Compound  Symmetry  Theory  Mean distance from the Mg site to its 7 nearest neighbours [Å]
MgGe4O9  C2, #5  r2SCAN  2.337